DFT results

| Formula | Space group | Theory | Result |
|---|---|---|---|
| monoclinic MgRhSn3 | C2/m | r2SCAN meta-GGA | optical dielectric constant (real part, 633 nm) -0.75; imaginary part of the dielectric function at 633 nm 26 |
| tetragonal Cr2FeGaN | P4/mmm | r2SCAN meta-GGA | E_f -0.2 eV/atom |
| PuH2 | Fm-3m | r2SCAN meta-GGA | optical dielectric constant (real part, 633 nm) 0.59; imaginary part of the dielectric function at 633 nm 9.8 |
| tetragonal La2NiPt4Si3 | P-4m2 | r2SCAN meta-GGA | binding energy per atom relative to free atoms (SOC included) 5.72 eV/atom |